The removal of one surface atom as GeCl4(g) on 8.2 Cl atoms nm⁻² on initially bare Si$_{0.5}$Ge$_{0.5}$(100) with p(2×2) buckled dimers (surface area of 1.23 nm² per cell) was studied in HSE06//r2SCAN+rVV10 (remark: not checked against measurements; a rebuilt layer, which a real surface needn't reach; an upper bound; one random arrangement of the alloy), where its removal energy (at the easiest site found, with any ligands taken from the surface) equals 4.41 eV.
interstitial O near the interface of Si2N2O on Si(001) (1.8 Å into the Si from interface 2, bonded to 2 Si at charge 0, bonded to 2 Si at charge -2) was studied in TASK (remark: one site in one model; shallow levels aren't counted), where its stable charge across the gap of Si equals 0.00 e.
The reaction HI(g) → I(surface) + 1/2 H2(g) on initially bare TiN(100), after adsorbing 1.4 I per nm² (0.71 nm² cell) was studied in rev-vdW-DF2//r2SCAN+rVV10 (remark: not checked against measurements), where its mean reaction energy (from zero up to this coverage) equals -1.79 eV.
A Zn atom (bonded to 4 O; 3.91 Å from the defect) at interstitial H (charge -1; as H on metal; nearest metals Zn at 1.9 Å, In at 1.9 Å, Zn at 1.9 Å, Zn at 3.2 Å and Zn at 3.2 Å) in amorphous In-Zn-O with In:Zn = 1:2 was studied in r2SCAN (remark: such values missed their lab check; a learned potential made the glass; usually not the lowest form at this charge; includes a lasting rearrangement of the glass), where its quadrupole coupling C_Q of ⁶⁷Zn equals 23.9 MHz and its field-gradient asymmetry η equals 0.57.
Within r2SCAN, Ga on the N site ($\mathrm{Ga_{N}}$) in TaN (P$\bar{6}$2m, hexagonal) (element-rich limits at μ$_i$ = μ$_i$(pure element) or where a vacancy formation energy reaches zero, other compounds neglected) (remark: not checked against measurements; may not be converged with the cell's size) is found to have a solution energy (Ta-rich, Ga from bulk Ga) of 5.22 eV and a solution energy (N-rich, Ga from bulk Ga) of 7.92 eV.
Within PBEsol, La/W co-doped tetragonal Hf$_{0.5}$Zr$_{0.5}$O$_2$ (P42/nmc) with 6.25% La and 3.12% W on the cation sites (zero stress, one Zr$_{15}$Hf$_{14}$La$_2$WO$_{64}$ special quasirandom structure (SQS)) (remark: the same calculation in r2SCAN+rVV10 missed its lab check; the tetragonal cell is distorted, and is tetragonal only on average) is found to have a mean static permittivity (at fixed strain) of 40.4, a lowest principal static permittivity (at fixed strain) of 25.0, a middle principal static permittivity (at fixed strain) of 46.1 and a highest principal static permittivity (at fixed strain) of 50.2.
Within PBEsol ΔSCF on r2SCAN geometries, Y on Ge's site next to interstitial H in alpha-quartz GeO2 (P3121) (charge 0, atom: O with 1 H at 0.99 Å, 1 Ge at 1.80 Å and 1 Y at 2.30 Å, 1.0 Å from the defect) (remark: such values missed their lab check) is found to have a core-level O 1s binding-energy shift (relative to the perfect crystal) of 1.34 eV.
A Zn atom (bonded to 4 O; 2.78 Å from the defect) at an O vacancy holding one H (charge +1; as H on metal; the missing O was bonded to 3 In; nearest metals In at 2.0 Å, In at 2.1 Å, In at 2.3 Å, Zn at 2.8 Å and Ga at 3.3 Å) in amorphous 3:1:1 indium-gallium-zinc oxide was studied in HSE06 on r2SCAN geometries (remark: such values missed their lab check; a learned potential made the glass; includes a lasting rearrangement of the glass), where its quadrupole coupling C_Q of ⁶⁷Zn equals 20.6 MHz.